Calculations on a (100)-oriented Pt₅Rh surface (Cmmm) (5.8 Å film) with r2SCAN meta-GGA (remark: doubtful) yield a density of states within about 0.2 eV of the Fermi level of 1.754 states/eV per atom. Calculations on a (110)-oriented AlAu₄ surface (I4/m) (10.2 Å film) with r2SCAN meta-GGA (remark: doubtful) yield a density of states within about 0.2 eV of the Fermi level of 0.241 states/eV per atom. With HSE06 hybrid DFT, we obtain for a (100)-oriented ordered Cd₀.₅Zn₀.₅S surface (Pmn2₁) (5.9 Å film) a mean distance to the nearest neighbour of 2.339 Å, a distance between the film's outermost nuclei of 4.346 Å and a shortest distance between two atoms of 2.257 Å. With HSE12, we obtain for the (110) surface of V3GaC (Cmcm) (5.7 Å film) a theoretical band gap of 0.00 eV. Calculations on a (112̄0)-oriented NiInO₃ surface (R3c) (10.4 Å film) with EV93 yield a largest spin moment on one atom of 0.934 μB. Calculations on Mo substituting for Sb in Cu3SbSe4 (I-42m) (1 in 4) with DFT (PBEsol) (remark: doubtful: the average over energy may be far from the value at the Fermi level itself, and can even change the other way) yield a density of states within about 0.4 eV of the Fermi level of 0.373 states/eV per atom. Calculations on the (001) surface of SrH4N2 (I41/amd) (10.9 Å film) with HSE06 hybrid DFT yield a theoretical band gap of 3.40 eV. Calculations on a (001)-oriented ordered K₀.₅Li₀.₅CuBr₂ surface (I222) (12.5 Å film) with r2SCAN meta-GGA yield an electron affinity of 2.89 eV. With DFT (PBEsol), we obtain for InPtMg (I4mm) an elastic constant C13 of 84.66 GPa, an elastic constant C33 of 161.6 GPa, an elastic constant C44 of 67.93 GPa and a Poisson's ratio (Hill average) of 0.353. Calculations on WTiK₂N₄ (I4̄) with r2SCAN meta-GGA yield a lattice constant a of 5.750 Å and a lattice constant c of 8.403 Å. With HISS, we obtain for Sc at the Mo position (Sc_Mo) (site 2 of 2) in Mo₂Zn₃O₉ (P2₁/m) (1 in 4) a theoretical widest gap near the Fermi level of 2.045 eV, a theoretical gap between filled and empty levels of 1.083 eV, a net spin moment of the cell of 3 μB and a largest spin moment on one atom of 0.727 μB. With HSE06 hybrid DFT, we obtain for a (112̄0)-oriented HgAs₂ surface (P3̄m1) (7.4 Å film) (remark: doubtful: it includes the strain energy of another functional's geometry) a surface energy of 0.02 J/m2.